Computed values

clean Ru(0001), MoO2Br2 adsorbed, simulation cell cross-section 1.01 nm² by optB88-vdW//r2SCAN+rVV10 (remark: not checked against measurements; the adsorbed molecule has a nearly broken bond) → adsorption energy for molecular (undissociated) adsorption, negative if favorable -3.56 eV